Simulation summary

| Compound | Case | Method | Remark | Quadrupole coupling C_Q of ¹⁷O [MHz] |
|---|---|---|---|---|
| amorphous In-Ga-O with In:Ga = 1:5 | O atom (bonded to 3 Ga at 1.86 to 2.18 Å), defect-free, quenched sample 3 | r2SCAN with semicore states | such values missed their lab check; a learned potential made the glass | 5.69 |